Calculated properties

Sr2SeS (R-3m) by r²SCAN+rVV10 => energy separation between the two highest valence bands 0.00 eV
Yb₃B₅O₁₂ (Pmna) by r²SCAN shifted to the HSE06 gap => photon energy at which the direct absorption coefficient reaches 1 μm⁻¹ 4.41 eV, theoretical onset energy in excess of the band gap Eg 0.02 eV, photon energy at which the direct absorption coefficient reaches 10 μm⁻¹ 4.75 eV, direct absorption coefficient at 589 nm 0.00 per μm, maximum theoretical PV efficiency for a 0.5-micrometer-thick absorber (direct absorption only) 0.0 %
Sr₂Pd₄GaSn₃ (P4̄m2) by r2SCAN => Pd 4d PDOS per atom integrated over occupied states 9.4, EF-referenced center of mass of the occupied Pd 4d partial DOS -3.28 eV, Ga 4s PDOS per atom integrated over occupied states 1.4, EF-referenced center of mass of the occupied Ga 4s partial DOS -6.14 eV, Ga 4p PDOS per atom integrated over occupied states 2.2, EF-referenced center of mass of the occupied Ga 4p partial DOS -2.64 eV
La₂RuC₄ (Ibam) by r2SCAN => N_5d(EF) of La in states/(eV·La atom) 0.21, N_4f(EF) of La in states/(eV·La atom) 0.028, N_4d(EF) of Ru in states/(eV·Ru atom) 0.22, N_2p(EF) of C in states/(eV·C atom) 0.070
SrNiGe (C2/m) by r2SCAN => compression modulus 51 GPa
NaRa₃PdO₆ (R3̄c) by r2SCAN => Pd–O nearest-neighbor distance 2.02 angstrom, Na–O nearest-neighbor distance 2.45 angstrom, Ra–O nearest-neighbor distance 2.78 angstrom
RbKNa₂Se₂ (P4mm) by r²SCAN + spin-orbit coupling => spin-orbit-induced spin splitting in the valence band 0.00 meV, spin splitting ΔCB 0.00 meV
Cs₃Pr₂SmTe₆ (C2/m) by r²SCAN+rVV10 shifted to the HSE06 gap (remark: 4f levels left out) => theoretical onset energy in excess of the band gap Eg 0.70 eV, photon energy at which the direct absorption coefficient reaches 10 μm⁻¹ 2.70 eV, direct absorption coefficient at 589 nm 0.00 per μm, maximum theoretical PV efficiency for a 0.5-micrometer-thick absorber (direct absorption only) 7.6 %
K₃TiBr₇ (Cm) by r²SCAN+rVV10 shifted to the HSE06 gap => refractive index (589 nm, 30° from c) 2.08, index of refraction along b at a wavelength of 589 nm 2.16, n(589 nm) at 42° from the a axis 3.21
NbMoFe4 (F-43m) by r2SCAN => Nb 4d PDOS per atom integrated over occupied states 4.3, EF-referenced center of mass of the occupied Nb 4d partial DOS -2.40 eV, Mo 4d PDOS per atom integrated over occupied states 5.4, EF-referenced center of mass of the occupied Mo 4d partial DOS -2.16 eV, Fe 3d PDOS per atom integrated over occupied states 6.7, EF-referenced center of mass of the occupied Fe 3d partial DOS -2.69 eV
RuRh₄ (I4/m) by r2SCAN (remark: metallic, and in good metals electrons carry most of the heat) => B/G 1.66, speed of sound (longitudinal) 6.53 km/s, shear-wave speed cs 3.77 km/s, average acoustic velocity 4.19 km/s, Debye temperature θD 521 K, minimum phonon thermal conductivity 1.4 W/(m·K); vs lab value: Rh0.8Ru0.2 (alloy, Fm-3m): Debye temperature = 454.7 K (calorimetric, from 1.4 to 4.2 K data, low-temperature specific heat)
C₂₄H₄₆Cl₂P₂Pd (P1̄) by r²SCAN+rVV10 shifted to the HSE06 gap => refractive index (589 nm, 43° from c) 1.69, n(589 nm) at 37° from the a axis 1.73, n (λ = 589 nm, E at 37° to b) 1.80
Ti₆In₂N (I4/mmm) by r2SCAN => mean atoms-in-molecules (AIM) basin volume for Ti 13.2 Å3, mean atoms-in-molecules (AIM) basin volume for In 27.0 Å3, mean atoms-in-molecules (AIM) basin volume for N 12.3 Å3
La₃ZnAl₃Ge₂ (P6̄2m) by r2SCAN => reflectivity for light of wavelength 450 nm 58 %, reflectivity for light of wavelength 550 nm 58 %, reflectivity for light of wavelength 633 nm 58 %, reflectivity for light of wavelength 650 nm 59 %
Cs2Ca2InCl7 (I4/mmm) by r²SCAN+rVV10 shifted to the HSE06 gap => photon energy at which the direct absorption coefficient reaches 1 μm⁻¹ 5.37 eV, theoretical onset energy in excess of the band gap Eg 0.09 eV, photon energy at which the direct absorption coefficient reaches 10 μm⁻¹ 5.51 eV, direct absorption coefficient at 589 nm 0.00 per μm, maximum theoretical PV efficiency for a 0.5-micrometer-thick absorber (direct absorption only) 0.0 %
CoGaGe (Pnma) by r2SCAN => absolute value of eQV_zz/h at the gallium nucleus 37.0 MHz, frequency of the uppermost Ga NQR line 20.3 MHz, Vzz(Ge) -9.71 ×10²¹ V/m², quadrupole asymmetry parameter for germanium 0.95, absolute value of eQV_zz/h at the germanium nucleus 46.0 MHz, frequency of the uppermost Ge NQR line 7.07 MHz